orthorhombic CdHgZnSe3 in No. 44, neutral V_Hg, simulation box of 30 atoms | PBE (remark: doubtful: the moment doesn't fit the electron count, so bands are partly filled on this k-mesh) | total magnetic moment per cell 1.199 μB | maximum atom-resolved spin moment 0.194 μB
monoclinic Al8P3As5 in No. 8, S_As (site 3 of 5), on 1 of 10 sublattice sites | PBE (remark: doubtful) | total magnetic moment per cell 0.277 μB | maximum atom-resolved spin moment 0.007 μB
galena (lead sulfide), neutral V_S, simulation box of 32 atoms | PBE (remark: doubtful: the moment doesn't fit the electron count, so bands are partly filled on this k-mesh) | total magnetic moment per cell 0.750 μB | maximum atom-resolved spin moment 0.031 μB
rock-salt NaF in Fm-3m, Hg substituting for Na, 1 in 16 | vdW-DF2 (remark: doubtful: a missing or small moment may come from starting with too little spin, or none) | total magnetic moment per cell 0.000 μB | maximum atom-resolved spin moment 0.000 μB
orthorhombic FePI in No. 31, neutral Cu_i, simulation box of 24 atoms | PBEsol (remark: doubtful) | total magnetic moment per cell 0.265 μB | maximum atom-resolved spin moment 0.049 μB
MoVS2Te2 in P3m1, neutral Mo-on-V antisite, 24-atom cell | LDA | total magnetic moment per cell 1.579 μB | maximum atom-resolved spin moment 0.530 μB
tetragonal Li4SrSe2I2 in No. 123, neutral V_I (8-fold site), simulation box of 36 atoms | PBEsol | total magnetic moment per cell 1 μB | maximum atom-resolved spin moment 0.008 μB
InGa2Al3N6 in P1, neutral N vacancy (site 1 of 6), 24-atom cell | LDA (remark: doubtful) | total magnetic moment per cell 0.204 μB | maximum atom-resolved spin moment 0.085 μB
Sn2PtS4Se2 in P3m1, Bi substituting for Se (next to 3 Pt), 1 in 8 | HSE03 (remark: doubtful) | total magnetic moment per cell 0.998 μB | maximum atom-resolved spin moment 0.224 μB
rhombohedral InAlAs2 in No. 160, Sn_As (next to 1 Al and 3 In), 25% Sn doping | PW91 (remark: doubtful) | total magnetic moment per cell 0.276 μB | maximum atom-resolved spin moment 0.092 μB
monoclinic Ga2Al3P4As in No. 8, neutral V_Ga (site 1 of 2), simulation box of 30 atoms | PBE (remark: doubtful: the moment doesn't fit the electron count, so bands are partly filled on this k-mesh) | total magnetic moment per cell 1.452 μB | maximum atom-resolved spin moment 0.221 μB
tetragonal ScAlN2 in No. 115, neutral V_Al, simulation box of 32 atoms | PBEsol | total magnetic moment per cell 3 μB | maximum atom-resolved spin moment 0.392 μB
tetragonal WMoO6 in No. 85, N_O (next to 1 Mo), 4.17% N doping | PBEsol | total magnetic moment per cell 1 μB | maximum atom-resolved spin moment 0.308 μB
monoclinic Sc3Ga2AlN6 in No. 8, neutral V_Ga (site 2 of 2), simulation box of 36 atoms | r2SCAN (remark: doubtful) | total magnetic moment per cell 1 μB
monoclinic AuAlC2N4 in No. 12, B_C, 16.7% B doping | PBEsol (remark: doubtful) | total magnetic moment per cell 0.185 μB | maximum atom-resolved spin moment 0.028 μB
rhombohedral AlInN2 in No. 160, C_N (next to 3 Al and 1 In), 25% C doping | PBE+D3 (remark: doubtful) | total magnetic moment per cell 0.278 μB | maximum atom-resolved spin moment 0.196 μB